1. SrAg2GeS2Se2 (P1, no. 1), (010) biaxial strain, ε = -1%: evGW@r2SCAN calculated min. direct gap 1.323 eV